compound; space group; system; theory; remark; result
YSc2InC; P4/mmm; -; r2SCAN; -; "cell parameter a 4.587 Å; c-axis lattice parameter 4.861 Å; volumetric mass density 4.962 g/cc; mean nearest-neighbour distance 2.511 Å; mean In–neighbor distance (12 nearest neighbors) 3.309 Å"
K8CaSe9; P1; small pair separation; N12; doubtful: it includes the strain energy of another functional's geometry; pair association energy (negative favors association) 0.047 eV
HfSnS4; C2/c; sheet, layer count 1; PET-OMAD-S+D3(BJ) (machine-learned potential); -; formation enthalpy -0.98 eV per atom
CaCuSn; P4/nmm; -; r2SCAN; -; N(E) within ~0.4 eV of EF 0.455 states/eV per atom
potassium cuprate(III); -; (100) film, thickness ≈ 9 Å, Cs substituted for the outermost K; HSE06; -; theoretical E_gap 2.72 eV
ordered SrYAuSe0.5S2.5; Pm; -; PBEsol; -; volume 23.2 Å3/atom
lead(II) oxide; P2_12_12_1; (001) slab, t_film = 13.0 Å; GAM; -; ionisation energy 4.50 eV
Nb4SnC2S; P-6m2; (11-20) slab, t_film = 4.9 Å; r²SCAN+SOC; -; theoretical E_gap 0.00 eV
IrPt7; Fm-3m; neutral platinum antisite on the iridium site, supercell size: 32 atoms; HISS; -; N(E) within ~0.4 eV of EF 1.099 states/eV per atom
ScAl2; P6_3/mmc; tantalum substitutional on scandium, on 1 of 12 sublattice sites; PBEsol; -; N(E) within ~0.4 eV of EF 0.556 states/eV per atom
Al8C3N4; R-3m; lithium substitutional on aluminum (next to 1 C and 3 N), on 1 of 24 sublattice sites; r²SCAN+rVV10; doubtful: it includes the strain energy of another functional's geometry; substitution energy E_sub 3.19 eV
ordered LaSi0.125Ge0.875; Cm; -; r2SCAN; -; "mean Ge–neighbor distance (2 nearest neighbors) 2.696 Å; mean Si–neighbor distance (2 nearest neighbors) 2.616 Å"